Calculated properties

## the gas-phase dissociative ionization e⁻ + GaMe2(NH2) → GaMe2⁺ + NH2 + 2 e⁻
CCSD(T)//ωB97X-D3(BJ) results
remark: not checked against measurements
thermochemical threshold energy at 0 K: 10.02 eV

## the gas-phase dissociative ionization e⁻ + Si2H5(NiPr2) → SiH3SiH2NCH(CH3)2⁺ (rearranged) + iPr + 2 e⁻, parent molecule: (diisopropylamino)disilane
PBE0-D3(BJ)//ωB97X-D3(BJ) results
remark: not checked against measurements
thermochemical threshold energy at 0 K: 7.89 eV

## the gas-phase dissociative electron attachment e⁻ + POBr2 → PBr2⁻ + O
PBE0-D3(BJ)//ωB97X-D3(BJ) results
remark: not checked against measurements
thermochemical threshold energy at 0 K: 3.09 eV

## the gas-phase dissociative ionization e⁻ + HfI(NMe2)3 → HfI(NMe2)2⁺ + NMe2 + 2 e⁻
B2GP-PLYP-D3(BJ)//ωB97X-D3(BJ) results
remark: not checked against measurements
thermochemical threshold energy at 0 K: 10.22 eV

## dissociation of an isolated HfCl$_2$I molecule into HfCl$_2$ and I⁻ upon capture of a free electron
CCSD(T)//ωB97X-D3(BJ) results
remark: not checked against measurements; spin-contaminated
thermochemical threshold energy at 0 K: 0.62 eV

## gas-phase dissociative electron attachment e⁻ + SiCl2(PMe3) → SiCl(PMe3) + Cl⁻
PBE0-D3(BJ)//ωB97X-D3(BJ) results
remark: not checked against measurements
thermochemical threshold energy at 0 K: 0.65 eV

## the gas-phase dissociative ionization e⁻ + HfEtCl → HfCl + C2H5⁺ + 2 e⁻
r²SCAN-D4//ωB97X-D3(BJ) results
remark: not checked against measurements; the spin-orbit correction may lower a closed shell slightly too much
thermochemical threshold energy at 0 K: 11.18 eV

## the gas-phase ion-pair formation e⁻ + Ge(SiMe3)Cl3 → GeCl3⁻ + SiMe3⁺ + e⁻
ωB97M-V//ωB97X-D3(BJ) results
remark: not checked against measurements
thermochemical threshold energy at 0 K: 5.62 eV

## gas-phase ion-pair formation e⁻ + CS → C⁻ + S⁺ + e⁻
B2GP-PLYP-D3(BJ)//ωB97X-D3(BJ) results
remark: not checked against measurements
thermochemical threshold energy at 0 K: 16.25 eV

## VF$_4$⁻ + F dissociation channel of electron attachment to an isolated VF$_5$ molecule
ωB97M-V//ωB97X-D3(BJ) results
remark: not checked against measurements; far from the other functionals
thermochemical threshold energy at 0 K: -0.82 eV

## the gas-phase ion-pair formation e⁻ + B(CO) → B⁻ + CO⁺ + e⁻
r²SCAN-D4//ωB97X-D3(BJ) results
remark: not checked against measurements
thermochemical threshold energy at 0 K: 15.18 eV

## gas-phase dissociative electron attachment e⁻ + Ta(NtBu)(NEtMe)2 → Ta(NtBu)(NEtMe) + NEtMe⁻
B2GP-PLYP-D3(BJ)//ωB97X-D3(BJ) results
remark: not checked against measurements
thermochemical threshold energy at 0 K: 3.38 eV

## the gas-phase dissociative electron attachment e⁻ + Si(iPr)Cl2 → Si(iPr)Cl + Cl⁻
ωB97M-V//ωB97X-D3(BJ) results
remark: not checked against measurements
thermochemical threshold energy at 0 K: -0.27 eV

## formation of the SnF$_3$(C$_2$H$_4$)⁺/F⁻ ion pair in electron collisions with free SnF$_4$(C$_2$H$_4$) molecules
ωB97M-V//ωB97X-D3(BJ) results
remark: not checked against measurements
thermochemical threshold energy at 0 K: 9.32 eV

## gas-phase dissociative ionization e⁻ + HfI(NMe2)3 → Hf(NMe2)3⁺ + I + 2 e⁻
r²SCAN-D4//ωB97X-D3(BJ) results
remark: not checked against measurements
thermochemical threshold energy at 0 K: 9.49 eV

## SiN⁻ + H dissociation channel of electron attachment to an isolated HNSi molecule, parent molecule: iminosilylene
r²SCAN-D4//ωB97X-D3(BJ) results
remark: not checked against measurements
thermochemical threshold energy at 0 K: 2.46 eV

## the gas-phase dissociative ionization e⁻ + SiH3(SH) → SiH3 + SH⁺ + 2 e⁻
PBE0-D3(BJ)//ωB97X-D3(BJ) results
remark: not checked against measurements
thermochemical threshold energy at 0 K: 14.00 eV

## the gas-phase dissociative ionization e⁻ + SiMe3(nBu) → SiMe3 + nBu⁺ (rearranged) + 2 e⁻
PBE0-D3(BJ)//ωB97X-D3(BJ) results
remark: not checked against measurements
thermochemical threshold energy at 0 K: 10.67 eV

## dissociative (e,2e) reaction of gas-phase OF leading to F⁺ and atomic O
PBE0-D3(BJ)//ωB97X-D3(BJ) results
remark: not checked against measurements
thermochemical threshold energy at 0 K: 19.71 eV

## gas-phase dissociative ionization e⁻ + SbCl2(NMe2) → SbCl2 + NMe2⁺ + 2 e⁻
r²SCAN-D4//ωB97X-D3(BJ) results
remark: not checked against measurements; a ground state's spin is unsure; the ion is taken intact, though it has a lower isomer
thermochemical threshold energy at 0 K: 10.79 eV

## gas-phase ion-pair formation e⁻ + AlH2(OiPr) → AlH2⁻ + OiPr⁺ (rearranged) + e⁻
ωB97M-V//ωB97X-D3(BJ) results
remark: not checked against measurements
thermochemical threshold energy at 0 K: 9.49 eV

## the gas-phase dissociative ionization e⁻ + cyclopentanone → C5H7O (SMILES O=C1[CH]CCC1) + H⁺ + 2 e⁻
B2GP-PLYP-D3(BJ)//ωB97X-D3(BJ) results
remark: this method's mean absolute error is over its lab check's limit
thermochemical threshold energy at 0 K: 17.40 eV

## the gas-phase dissociative ionization e⁻ + MgCl(NEt2) → MgCl⁺ + NEt2 + 2 e⁻
ωB97M-V//ωB97X-D3(BJ) results
remark: not checked against measurements
thermochemical threshold energy at 0 K: 10.68 eV

## the gas-phase dissociative electron attachment e⁻ + InFI2 → InI2⁻ + F
CCSD(T)//ωB97X-D3(BJ) results
remark: not checked against measurements
thermochemical threshold energy at 0 K: 1.19 eV

## the gas-phase dissociative electron attachment e⁻ + SnMe3(dmp) → SnMe3⁻ + dmp, dmp: 3-dimethylaminopropyl
B2GP-PLYP-D3(BJ)//ωB97X-D3(BJ) results
remark: not checked against measurements
thermochemical threshold energy at 0 K: 1.36 eV

## gas-phase dissociative ionization e⁻ + HfCl3(SMe) → HfCl2(SMe) + Cl⁺ + 2 e⁻
PBE0-D3(BJ)//ωB97X-D3(BJ) results
remark: not checked against measurements
thermochemical threshold energy at 0 K: 18.23 eV

## dissociative electron attachment to gas-phase PbBr producing Pb⁻ and Br
r²SCAN-D4//ωB97X-D3(BJ) results
remark: not checked against measurements
thermochemical threshold energy at 0 K: 2.27 eV

## the gas-phase dissociative ionization e⁻ + AlMe2(NHtBu) → AlMe2 + NHtBu⁺ (rearranged) + 2 e⁻
PBE0-D3(BJ)//ωB97X-D3(BJ) results
remark: not checked against measurements
thermochemical threshold energy at 0 K: 9.10 eV

## gas-phase dissociative electron attachment e⁻ + HfCl(OMe)3 → Hf(OMe)3⁻ + Cl
ωB97M-V//ωB97X-D3(BJ) results
remark: not checked against measurements
thermochemical threshold energy at 0 K: 5.11 eV

## gas-phase ion-pair formation e⁻ + SiMe3(CH2Ph) → SiMe2(CH2Ph)⁺ (rearranged) + CH3⁻ + e⁻
B2GP-PLYP-D3(BJ)//ωB97X-D3(BJ) results
remark: not checked against measurements
thermochemical threshold energy at 0 K: 9.67 eV

## the gas-phase ion-pair formation e⁻ + WSF2 → WF2⁺ + S⁻ + e⁻
B2GP-PLYP-D3(BJ)//ωB97X-D3(BJ) results
remark: not checked against measurements
thermochemical threshold energy at 0 K: 12.05 eV

## the gas-phase dissociative electron attachment e⁻ + CFClBr2 → CClBr2⁻ + F
B2GP-PLYP-D3(BJ)//ωB97X-D3(BJ) results
remark: not checked against measurements
thermochemical threshold energy at 0 K: 2.18 eV